Within r2SCAN, trigonal Nb2BC (No. 164) is found to have a calculated bandgap of 0.00 eV. Within r2SCAN+rVV10, Rb2MgO2 (Ibam) is found to have a calculated bandgap of 3.24 eV. Within HSE06, trigonal CaCN2 (No. 152) is found to have a calculated bandgap of 5.07 eV. Within DD-r2SCANH with spin-orbit coupling, rhombohedral Te3S9 (No. 146) is found to have a calculated bandgap of 2.59 eV. Within r2SCAN+rVV10, rhombohedral Ca2PbCl6 (No. 166) is found to have a calculated bandgap of 3.61 eV. Within r2SCAN, tetragonal LiAgCoF6 (No. 102) is found to have a calculated bandgap of 0.63 eV. Within HSE06, tetragonal Tl2HgTe4 (No. 82) is found to have a calculated bandgap of 0.43 eV. tetragonal KAlTe2 (No. 119) was studied in HSEsol, where its calculated bandgap equals 1.94 eV.